First-principles data

[WC] ScAlN2 in P3m1, +2.4% biaxial strain in the (0001) plane: calculated band gap = 2.8 eV
[PBEsol] fluorite CdF2 in Fm-3m: calculated band gap = 2.9 eV [expt.: band gap = 8.0 eV (approximate value)]
[PBE+D3(BJ)] AlBAs2 in R3m, at 10 GPa (remark: doubtful: so small a gap may close between the k-points): calculated band gap = 0.1 eV
[GW (G0W0 from PBE)] antifluorite Li2Se in Fm-3m, No. 225, -0.8% [001] uniaxial strain: calculated band gap = 4.4 eV
[PBEsol] Mg2AgPdSb2 in P-4m2: calculated band gap = 0.0 eV
[LDA] YAg2Cd in Fm-3m, No. 225: calculated band gap = 0.0 eV
[r²SCAN] B2 ScAl in Pm-3m: calculated band gap = 0.0 eV
[r²SCAN] rock-salt TiN, external pressure of 1.5 GPa: calculated band gap = 0.0 eV [expt.: TiN (rock-salt (B1), Fm-3m) at ambient pressure: band gap = 0 eV (a metal, no gap)]
[PW91] BSb in Fmm2, No. 42: calculated band gap = 0.0 eV
[vdW-DF-cx] wurtzite BP in P63mc, No. 186, external pressure of 1.5 GPa: calculated band gap = 1.1 eV [expt.: BP (phase not stated) at ambient pressure: band gap = 2.1 eV (approximate value)]
[PBEsol] NiCu in I41/amd: calculated band gap = 0.0 eV
[HSE06@PBE] zinc-blende CdS in F-43m, -2.4% biaxial strain in the (001) plane: calculated band gap = 2.0 eV [expt.: unstrained CdS (sphalerite, F-43m): band gap = 2.42 eV (298 K)]
[optB88-vdW] GaBP2 in P-4m2, No. 115, under biaxial strain of -1.5% in the (001) plane: calculated band gap = 0.3 eV
[LDA] YAlN2 in P3m1: calculated band gap = 1.9 eV
[r²SCAN] Al3P2Sb in P3m1, on the lattice of Al3P2As (remark: doubtful: the gap is so narrow that the bands may be crossed or inverted): calculated band gap = 0.1 eV
[LDA] rock-salt ZnS in Fm-3m: calculated band gap = 0.0 eV [expt.: ZnS (phase not stated): band gap = 3.68 eV (300 K)]